Calculations on an aluminum dopant on a gallium site in LaPdGa in P31m (1/9 substitution) with GGA-PBEsol yield a mean density of states in a window of roughly ±0.4 eV centred on E_F of 0.612 states/eV per atom. With GGA-PBEsol, we obtain for CaMgSb2 in Pmmn (remark: without LO-TO splitting) a highest-frequency Γ mode without LO–TO splitting of 282 cm-1. Calculations on a film, in (100) orientation, of HfTaSi (film thickness ~11 Å, plane indexed on the ordered lattice, Nb replacing the outermost Ta atoms) with BEEF-vdW yield a mean density of states in a window of roughly ±0.2 eV centred on E_F of 0.745 states/eV per atom. Calculations on a nitrogen dopant on an oxygen site (site 1 of 3) in åkermanite-type Sr2CuSi2O7 (dopant: N, 3.57%) with r²SCAN yield a total magnetic moment per cell of 5 Bohr magnetons and a maximum local spin moment of 0.725 Bohr magnetons. Calculations on a magnesium dopant on a thallium site in Fr2TlRhF6 in Fm-3m (1/4 substitution) with HSE06 yield a total magnetic moment per cell of 1 Bohr magnetons and a maximum local spin moment of 0.310 Bohr magnetons. With r2SCAN+D3(BJ), we obtain for a phosphorus dopant on a sulfur site (site 3 of 4) in HfZr2TaS8 in C2/m (1/16 substitution) an a of 23.89 Å, a b-axis lattice constant of 3.574 Å, a unit cell dimension c of 6.213 Å, a mean distance between the dopant and its 3 nearest neighbours of 2.557 Å and an atomic volume change ΔΩ/Ω_0 of -1.441 %. Calculations on neutral calcium on the strontium site in SrCa2Ir in Cmcm (24-atom supercell) with r²SCAN yield a mean density of states in a window of roughly ±0.4 eV centred on E_F of 0.506 states/eV per atom. With GGA-PBEsol, we obtain for Be substituting for Fe in FeIr3 in P4/mmm (1 in 8) a substitution energy of 0.16 eV. With GGA-PBEsol, we obtain for NbGaF6 in P-1 a calculated energy gap of 2.99 eV. With r2SCAN+rVV10, we obtain for the (11-20) face of Ca2AsI in R-3m (6.5 Å thick) a calculated direct gap E_g,dir of 1.146 eV. With SevenNet-l3i5 (machine-learned potential), we obtain for the (0001) face of VMo6 in R-3m (12.6 Å thick) a surface energy of 3.41 J/m². With r2SCAN+D3(BJ), we obtain for NbMoSe3Te in Pmn21 a mean density of states in a window of roughly ±0.4 eV centred on E_F of 0.613 states/eV per atom. With SOGGA, we obtain for the (010) face of Ca6S5 in C2/m (11.9 Å thick) an electron affinity χ of 2.56 eV. Calculations on spinel Sn3N4 in Fd-3m with DD-RSH-CAM yield a calculated energy gap of 1.87 eV. In the lab, it shows a band gap of 1.55 eV (γ, spinel). Calculations on the (110) face of C1b NiMnSb (10.3 Å thick) with GGA-PBEsol yield a mean density of states in a window of roughly ±0.2 eV centred on E_F of 0.341 states/eV per atom, a degree of spin polarisation around E_F of 69.29 % and a maximum local spin moment of 3.764 Bohr magnetons. Calculations on the (11-20) face of hcp tin (10.1 Å thick) with HSE06 (remark: doubtful) yield a mean density of states in a window of roughly ±0.2 eV centred on E_F of 0.498 states/eV per atom.